Simulation summary

We ran r2SCAN on triclinic Mg2Pb6Te5SSe2 (P1) (remark: doubtful: it includes the strain energy of another functional's geometry) and found that its mixing enthalpy with respect to Cm MgPb3S3Se and Cm MgPb3Te3Se is 7.988 meV per atom.